Calculated properties

When Be on Al's site in B2 RuAl [Pm-3m] is calculated with RPBE (remark: not checked against measurements), the isotropic principal value of the elastic dipole (positive if it expands the crystal) is -5.8 eV.
We ran DFT-r2SCAN on a Ga atom (with a share of the trapped electrons; neighbours O at 1.89, 1.90 and 1.91 Å; nearest metal Zn at 2.56 Å; 1.7 Å from the defect) at an O vacancy (charge 0; the missing O was bonded to 1 In, 1 Ga and 1 Zn; nearest metals Ga at 1.7 Å, Zn at 1.8 Å, In at 2.4 Å, Zn at 3.2 Å and In at 3.4 Å) in InGaZnO4 with an amorphous structure (remark: not checked against measurements; a learned potential made the glass; with the core hole its sign may differ) and found that its initial-state Ga 1s binding-energy shift (relative to its element's mean in the defect-free film) is -0.24 eV and its initial-state Ga 1s binding-energy shift (relative to the same atom without the defect) is 0.21 eV.
When a substrate-free HfO2 film 6 cation layers thick, cut parallel to the (100) plane of the monoclinic P21/c crystal (HCl adsorbed on both faces, 2 per 27 Å² on each) is calculated with one-shot HSE06 on r²SCAN+rVV10 orbitals and geometries (remark: not checked against measurements; sensitive to the arrangement of H; the k-mesh can miss a band edge), the ionisation energy (mean of both faces) is 8.58 eV, the electron affinity (mean of both faces) is 3.45 eV and the calculated band gap (counting any surface states) is 5.13 eV.
We ran r²SCAN+rVV10 on fluorinated wurtzite ZnO(0001), with 5.6 bridging F per nm², after replacing 1.8 O per nm² by 2 F each (1.08 nm² cell) (remark: a rebuilt layer, which a real surface needn't reach; the polar slab has an unscreened field) and found that its mean Bader charge (added F bonded to 3 Zn) is -0.77 e and its mean F-Zn bond length (added F bonded to 3 Zn) is 2.091 Å.